Calculated properties

According to DFT-PBEsol, orthorhombic In5P3Sb2(100) surface (Imm2) (thickness t = 4.3 Å) has an IP of 5.16 eV.
At the r²SCAN+rVV10 level, tetragonal Fe2As (P4/nmm) shows an electronic density of states near the Fermi level (within about 0.2 eV) of 0.679 states/eV per atom, a spin polarization around the Fermi energy of -35.13 % and a maximum local spin moment of 2.885 μ_B. In the lab, it shows an ordered moment of 2.05 μB (Cu2Sb type, for Fe, site M(II)).
According to DFT-r2SCAN, ilmenite-type TiZnO3(0001) surface (thickness t = 4.6 Å) (remark: doubtful: it includes the strain energy of another functional's geometry) has a specific surface energy of 0.79 J/m².
According to revPBE+D3(BJ), Cd substituting for In in InGa3Se3S (P3m1) (under +2% of biaxial strain in the (0001) plane (on the ordered crystal's own axes), 1 in 4) (remark: doubtful) has a net magnetic moment of the simulation cell (spin only) of 0.000 μ_B and a maximum local spin moment of 0.000 μ_B.
According to DFT-r2SCAN, HfZrTi2S8 (P1) (remark: doubtful: it includes the strain energy of another functional's geometry) has an enthalpy of formation of -1.51 eV per atom.
According to HSE06@PBE, a sheet of Sb2SeTe2 (Pm) (1 layer) (remark: doubtful) has an IP of 5.25 eV.
At the DFT-r2SCAN level, trigonal In2NP (P3m1) shows a cell volume per atom of 20.4 Å³ per atom.
At the HSE06@PBE level, pyrite-type PtP2 shows a calculated bandgap of 1.67 eV.
According to DFT-PBEsol, L10 PdPt(110) surface (thickness t = 13.6 Å) has an electronic density of states near the Fermi level (within about 0.2 eV) of 1.804 states/eV per atom.
According to DFT-PBEsol, B2 CoFe (Pm-3m) has an enthalpy of formation of -0.03 eV per atom.
According to r²SCAN+rVV10, a nanosheet of monoclinic BiSnSbTe4 (P21/m) (layer count 2) has an IP of 4.88 eV.
At the r²SCAN+D3(BJ) level, a neutral Al vacancy (site 6 of 6) in GaAl6PAs6 (P1) (28-atom cell, from the pure elements) (remark: doubtful: it includes the strain energy of another functional's geometry) shows a defect formation energy of 4.92 eV.
According to WC, Cu2BiSb (P-6m2) (under -2% of biaxial strain in the (0001) plane) has an electronic density of states near the Fermi level (within about 0.4 eV) of 0.416 states/eV per atom.
At the DFT-HSE06 level, trigonal AlGa2BAs4(11-20) surface (P3m1) (thickness t = 9.6 Å) shows an EA of 3.85 eV.
According to DFT-PBEsol, a Ge_In center in a sheet of InS (25% Ge doping) has a vertical height h between the lowest and highest atoms of 5.038 angstrom, an average bond length at the dopant site (4 nearest neighbors) of 2.437 angstrom and a change in the in-plane area per atom of 1.225 %.
According to DFT-PBEsol, a nanosheet of 1T-HfS2 (P-3m1) (layer count 2) has a calculated bandgap of 1.02 eV. Measurements on bulk HfS2 (P-3m1) find a band gap of 1.9 eV.